DFT results

1. SrBe3O4 (space group P-62c): r2SCAN, for one domain at 0 K size of the longitudinal piezoelectric coefficient d along c 0.0 pC/N
2. F6KO5Ta3 (space group P-6, #174): r2SCAN, for one domain at 0 K size of the longitudinal piezoelectric coefficient d along c 0.0 pC/N
3. Li2CdBr4 (space group Pmn21): r2SCAN+rVV10, for one domain at 0 K size of the longitudinal piezoelectric coefficient d along c 18.6 pC/N
4. Cs2SnS3 (space group Cmcm): a symmetry test for piezoelectricity size of the longitudinal piezoelectric coefficient d along c 0.0 pC/N, largest coupling of a longitudinal thickness vibration 0.0 %, largest longitudinal piezoelectric strain coefficient 0.0 pC/N, largest longitudinal piezoelectric stress coefficient 0.00 C/m², largest transverse coefficient e31,f of a clamped film 0.00 C/m², largest longitudinal piezoelectric voltage coefficient 0 mV m/N
5. Li2BiCuCl6 (space group R3): r2SCAN+rVV10, for one domain at 0 K size of the longitudinal piezoelectric coefficient d along c 3.6 pC/N
6. Li2O6ReY (space group R3, #146): r2SCAN, for one domain at 0 K size of the longitudinal piezoelectric coefficient d along c 5.0 pC/N
7. LiAcSbH (space group P3m1): r2SCAN, for one domain at 0 K size of the longitudinal piezoelectric coefficient d along c 13.7 pC/N
8. NaNO3 (sodium nitrate) (space group Cc, #9): r2SCAN, for one domain at 0 K size of the longitudinal piezoelectric coefficient d along c 7.2 pC/N
9. Na3AsS3 (space group P213): r2SCAN, for one domain at 0 K size of the longitudinal piezoelectric coefficient d along c 0.0 pC/N
10. Cl4CsLi3 (space group I-4m2, #119): r2SCAN, for one domain at 0 K size of the longitudinal piezoelectric coefficient d along c 0.0 pC/N
11. BiGaO3 (space group R3c, #161): r2SCAN, for one domain at 0 K size of the longitudinal piezoelectric coefficient d along c 16.6 pC/N
12. Na4Cr2O8·3H2O (space group Fdd2): r2SCAN, for one domain at 0 K size of the longitudinal piezoelectric coefficient d along c 0.5 pC/N
13. Cl4Li2Mg (space group Cmc2_1, #36): PBEsol, for one domain at 0 K size of the longitudinal piezoelectric coefficient d along c 27.0 pC/N
14. Rb2W4O13 (space group Pbcm): a symmetry test for piezoelectricity size of the longitudinal piezoelectric coefficient d along c 0.0 pC/N, largest coupling of a longitudinal thickness vibration 0.0 %, largest longitudinal piezoelectric strain coefficient 0.0 pC/N, largest longitudinal piezoelectric stress coefficient 0.00 C/m², largest transverse coefficient e31,f of a clamped film 0.00 C/m², largest longitudinal piezoelectric voltage coefficient 0 mV m/N
15. B2Ba3O12Ti3 (space group P31m, #157): r2SCAN, for one domain at 0 K size of the longitudinal piezoelectric coefficient d along c 47.2 pC/N
16. boron oxide-II: r2SCAN, for one domain at 0 K size of the longitudinal piezoelectric coefficient d along c 1.6 pC/N
17. BaBr3Cu (space group Cc, #9): r2SCAN+rVV10, for one domain at 0 K size of the longitudinal piezoelectric coefficient d along c 5.1 pC/N